β-gallium(III) oxide, Te_O, charge +2, on the O site with 3 Ga at 1.84 to 1.94 Å
functional: r2SCAN
remark: such values missed their lab check, which had only other elements
initial-state Ga 2p BE shift vs. pristine bulk (one atom, 4.3 Å from defect center): 1.04 eV